DFT results

Q: What does r²SCAN give for Ir-193 Mossbauer data on Cr2CoIr (space group Pmm2, no. 25)?
A: The electric quadrupole splitting at the iridium nucleus is -1.63 mm/s, the EFG tensor eigenvalue Vzz for Ir is -9.35 ×10²¹ V/m² and the EFG asymmetry parameter η at the Ir site is 0.90.

Q: What does r2SCAN+rVV10 give for the 197Au Mössbauer spectrum of Fr2AuBr (space group R-3m)?
A: The electric quadrupole splitting at the gold nucleus is 0.01 mm/s, the EFG tensor eigenvalue Vzz for Au is 0.136 ×10²¹ V/m² and the EFG asymmetry parameter η at the Au site is 0.00.

Task: estimate the r²SCAN result for Au-197 Mossbauer data on SrAu2 (space group I4_1/amd, no. 141).
Answer: electric quadrupole splitting at the gold nucleus 3.41 mm/s, EFG tensor eigenvalue Vzz for Au 30.4 ×10²¹ V/m² and EFG asymmetry parameter η at the Au site 0.60

Q: What does r²SCAN give for Ir-193 Mossbauer data on BaIrPdIn2 (space group P4/nmm, no. 129)?
A: The electric quadrupole splitting at the iridium nucleus is -1.54 mm/s, the EFG tensor eigenvalue Vzz for Ir is -10.0 ×10²¹ V/m² and the EFG asymmetry parameter η at the Ir site is 0.00.

Task: estimate the r²SCAN result for Au-197 Mossbauer data on Y2AuZn3 (space group Fmmm, no. 69).
Answer: electric quadrupole splitting at the gold nucleus 4.25 mm/s, EFG tensor eigenvalue Vzz for Au 40.0 ×10²¹ V/m² and EFG asymmetry parameter η at the Au site 0.06

Task: estimate the r²SCAN result for Ir-193 Mossbauer data on SrIr2Ga2 (space group Fddd, no. 70).
Answer: electric quadrupole splitting at the iridium nucleus 4.94 mm/s, EFG tensor eigenvalue Vzz for Ir 32.0 ×10²¹ V/m² and EFG asymmetry parameter η at the Ir site 0.08

Task: estimate the r²SCAN result for Ir-193 Mossbauer data on Cr2Ni5Ir2 (space group P-1, no. 2).
Answer: electric quadrupole splitting at the iridium nucleus 1.15 mm/s, EFG tensor eigenvalue Vzz for Ir 7.07 ×10²¹ V/m² and EFG asymmetry parameter η at the Ir site 0.56

Task: estimate the r²SCAN result for Au-197 Mossbauer data on Ba2Pd2Au (space group C2/m, no. 12).
Answer: electric quadrupole splitting at the gold nucleus 3.23 mm/s, EFG tensor eigenvalue Vzz for Au 30.4 ×10²¹ V/m² and EFG asymmetry parameter η at the Au site 0.09

Task: estimate the r²SCAN result for the 193Ir Mössbauer spectrum of Sr3Ir2Zn4 (space group C2/m).
Answer: electric quadrupole splitting at the iridium nucleus 1.91 mm/s, EFG tensor eigenvalue Vzz for Ir 11.6 ×10²¹ V/m² and EFG asymmetry parameter η at the Ir site 0.62

Q: What does r²SCAN give for Au-197 Mossbauer data on ScAuSb2 (space group Cm, no. 8)?
A: The electric quadrupole splitting at the gold nucleus is -1.27 mm/s, the EFG tensor eigenvalue Vzz for Au is -11.8 ×10²¹ V/m² and the EFG asymmetry parameter η at the Au site is 0.30.

Q: What does r²SCAN give for Ir-193 Mossbauer data on Sc6IrGe2 (space group P-62m, no. 189)?
A: The electric quadrupole splitting at the iridium nucleus is 2.25 mm/s, the EFG tensor eigenvalue Vzz for Ir is 14.6 ×10²¹ V/m² and the EFG asymmetry parameter η at the Ir site is 0.00.

Task: estimate the r²SCAN result for Au-197 Mossbauer data on ZrPd6Au2 (space group P4_2/mnm, no. 136).
Answer: electric quadrupole splitting at the gold nucleus -1.17 mm/s, EFG tensor eigenvalue Vzz for Au -11.0 ×10²¹ V/m² and EFG asymmetry parameter η at the Au site 0.01

Q: What does r²SCAN give for Au-197 Mossbauer data on SrNi3Au2 (space group P6/mmm, no. 191)?
A: The electric quadrupole splitting at the gold nucleus is -3.70 mm/s, the EFG tensor eigenvalue Vzz for Au is -34.9 ×10²¹ V/m² and the EFG asymmetry parameter η at the Au site is 0.00.

Q: What does r²SCAN give for Ir-193 Mossbauer data on Mg4IrPdIn2 (space group P-6m2, no. 187)?
A: The electric quadrupole splitting at the iridium nucleus is -0.35 mm/s, the EFG tensor eigenvalue Vzz for Ir is -2.30 ×10²¹ V/m² and the EFG asymmetry parameter η at the Ir site is 0.00.

Q: What does r²SCAN give for Ir-193 Mossbauer data on Zr6IrC4 (space group Cmcm, no. 63)?
A: The electric quadrupole splitting at the iridium nucleus is -5.17 mm/s, the EFG tensor eigenvalue Vzz for Ir is -31.7 ×10²¹ V/m² and the EFG asymmetry parameter η at the Ir site is 0.59.

Task: estimate the r²SCAN result for Au-197 Mossbauer data on NaAuP2 (space group C2/c, no. 15).
Answer: electric quadrupole splitting at the gold nucleus -7.54 mm/s, EFG tensor eigenvalue Vzz for Au -71.0 ×10²¹ V/m² and EFG asymmetry parameter η at the Au site 0.11

Q: What does r2SCAN+rVV10 give for Ir-193 Mossbauer data on Ag2PbIrCl8 (space group P2/m, no. 10)?
A: The electric quadrupole splitting at the iridium nucleus is -0.61 mm/s, the EFG tensor eigenvalue Vzz for Ir is -3.95 ×10²¹ V/m² and the EFG asymmetry parameter η at the Ir site is 0.16.

Q: What does r²SCAN give for Au-197 Mossbauer data on PtAgAu (space group C2/m, no. 12)?
A: The electric quadrupole splitting at the gold nucleus is 0.28 mm/s, the EFG tensor eigenvalue Vzz for Au is 2.52 ×10²¹ V/m² and the EFG asymmetry parameter η at the Au site is 0.44.

Task: estimate the r²SCAN result for Ir-193 Mossbauer data on Hf2IrIn (space group P4/mmm, no. 123).
Answer: electric quadrupole splitting at the iridium nucleus -3.44 mm/s, EFG tensor eigenvalue Vzz for Ir -22.3 ×10²¹ V/m² and EFG asymmetry parameter η at the Ir site 0.00

Task: estimate the r2SCAN+rVV10 result for Au-197 Mossbauer data on RaGdAuSe3 (space group Cmcm, no. 63).
Answer: electric quadrupole splitting at the gold nucleus -0.97 mm/s, EFG tensor eigenvalue Vzz for Au -8.45 ×10²¹ V/m² and EFG asymmetry parameter η at the Au site 0.71

Q: What does r2SCAN+rVV10 give for Au-197 Mossbauer data on La5Au2O2 (space group Fmmm, no. 69)?
A: The electric quadrupole splitting at the gold nucleus is 2.97 mm/s, the EFG tensor eigenvalue Vzz for Au is 27.9 ×10²¹ V/m² and the EFG asymmetry parameter η at the Au site is 0.12.

Q: What does r²SCAN give for Au-197 Mossbauer data on SrAuZn2In (space group I4mm, no. 107)?
A: The electric quadrupole splitting at the gold nucleus is 0.00 mm/s, the EFG tensor eigenvalue Vzz for Au is 0.035 ×10²¹ V/m² and the EFG asymmetry parameter η at the Au site is 0.00.

Task: estimate the r2SCAN+rVV10 result for Au-197 Mossbauer data on La4CuAu2Sb8 (space group I-42m, no. 121).
Answer: electric quadrupole splitting at the gold nucleus -0.32 mm/s, EFG tensor eigenvalue Vzz for Au -2.93 ×10²¹ V/m² and EFG asymmetry parameter η at the Au site 0.35

Q: What does r²SCAN give for the 197Au Mössbauer spectrum of Ba6Pd2PtAu (space group R3)?
A: The electric quadrupole splitting at the gold nucleus is -0.55 mm/s, the EFG tensor eigenvalue Vzz for Au is -5.20 ×10²¹ V/m² and the EFG asymmetry parameter η at the Au site is 0.00.